At the ωB97X-D3(BJ) level, the transition state of the gas-phase reaction MoOF4 + HOSiH2OSiH2OH → MoO(OSiH2OSiH2OH)F3 + HF (singlet path; second reactant: a molecular model of a pair of neighbouring silanols; surface modeled: silica) shows an absolute frequency of the imaginary mode of 728 cm⁻¹ and a Hirshfeld fragment charge (first reactant) of -0.02 e. At the ωB97X-D3(BJ) level, the transition state of the gas-phase oxidative addition Pt(CH3)2(cod) + SiH4 → PtH(SiH3)(CH3)2(cod) (singlet path; cod: 1,5-cyclooctadiene) shows an absolute frequency of the imaginary mode of 120 cm⁻¹ and a Hirshfeld fragment charge (first reactant) of 0.05 e. According to ωB97X-D3(BJ), the IrF6 + Zn(C2H5)2 → Ir(C2H5)F5 + Zn(C2H5)F ligand-exchange transition state in the gas phase (quartet path, step 2 of 2) has an absolute frequency of the imaginary mode of 210 cm⁻¹, an additional inter-reactant F–Zn bond distance of 2.09 Å, a Mayer bond order of the additional F–Zn bond between the two reactants of 0.24, a Hirshfeld fragment charge (first reactant) of -0.50 e and a net spin population on the first reactant fragment of 2.31. According to ωB97X-D3(BJ), the transition state of the gas-phase ligand exchange Ru(acac)2(CO)2 + Si2H6 → RuH(acac)(CO)2 + CH3C(O)CHC(CH3)OSiH2SiH3 (singlet path; acac: acetylacetonate) has an absolute frequency of the imaginary mode of 115 cm⁻¹, an additional inter-reactant Ru–Si bond distance of 2.73 Å, a Mayer bond order of the additional Ru–Si bond between the two reactants of 0.30 and a Hirshfeld fragment charge (first reactant) of 0.07 e.